## BaAu₂S₂ (#141), light: 405, lifetime: 1, gap: HSE06, bands: semilocal
AMSET (on r2SCAN's bands) results
electron mobility μn in the solar cell: 17.7 cm2/V·s
μh in the photovoltaic cell: 6.0 cm2/V·s

## Be₄Al₅V₃O₁₆ (#31)
r2SCAN+U results
K0: 227 GPa

## Pd15Si8 (P63/m), no spin
r²SCAN results
heat of formation: -0.67 eV per atom

## YAl₃Se₆ (#11)
r2SCAN+rVV10 results
heat of formation: -1.25 eV per atom

## aluminium monoxycarbide (#33)
diffusion Monte Carlo on cohesion (with LDA's fixed nodes, against r2SCAN) results
DMC correction to the cohesive energy: -0.04 eV per atom

## Li₂MgAs₂ (#12), anion: As
r2SCAN+rVV10 results
energy change on hydrolysis to give AsH₃: -1.47 eV per H₂O

## Ca₈FeBi₃ON₂ (#123)
r2SCAN+rVV10 results
remark: the magnetic order is undecided
total magnetic moment per atom: 0.00 μB per atom

## Cs₂LaF₅ (#63)
PBE0 results
calculated direct gap Eg^dir: 8.96 eV
density ρ: 4.43 g/cm3
energy relative to competing phases: 11 meV/atom

## (010) Co₂RuBe₃ surface (#12)
r²SCAN results
work function: 4.74 eV

## K₄PbO₄ (#2)
r²SCAN results
total magnetic moment per atom: 0.00 μB per atom

## MoMnSb₂ (#26)
r2SCAN+rVV10 results
total magnetic moment per atom: 0.76 μB per atom

## (120) La₄Mn₃AlSi₄B₁₂ surface (#21)
r²SCAN results
specific surface energy: 1.33 J/m²

## LiSbN₂ (#166)
r²SCAN results
shear modulus μ: 77 GPa
modulus of elasticity in tension: 189 GPa

## Ca₄NiO₅ (#166)
r2SCAN+U results
density ρ: 3.92 g/cm3
energy relative to competing phases: 40 meV/atom

## Ru₂P₃ (#12)
r2SCAN+rVV10 results
total magnetic moment per atom: 0.00 μB per atom

## CaCu3O4 (P4/mmm)
r2SCAN+U results
density ρ: 5.08 g/cm3

## MoFeGe (#62)
r²SCAN results
total magnetic moment per atom: 0.00 μB per atom

## BaYCuFeO₅ (#99)
r2SCAN+U results
K0: 123 GPa

## Mn3B (Cmcm)
r²SCAN results
density ρ: 6.77 g/cm3
energy relative to competing phases: 18 meV/atom
cohesive energy per atom: 4.19 eV per atom
density of states at the Fermi energy: 0.23 per eV per atom

## Ni₂WO₆ (#60)
r2SCAN+U results
V/N: 10.3 Å³ per atom

## LuSiBr₆ (#162)
r2SCAN+rVV10 results
density ρ: 4.24 g/cm3
cohesive energy per atom: 3.73 eV per atom

## B₂CO (#38)
HSE06 results
calculated bandgap: 2.19 eV

## (110) Cu₃In₂Ga₃P₂S₆ surface (#121)
r2SCAN+rVV10 results
specific surface energy: 0.70 J/m²

## LiMnAl₂ (#225)
r²SCAN results
density ρ: 3.36 g/cm3
energy relative to competing phases: 46 meV/atom
cohesive energy per atom: 3.21 eV per atom
density of states at the Fermi energy: 0.38 per eV per atom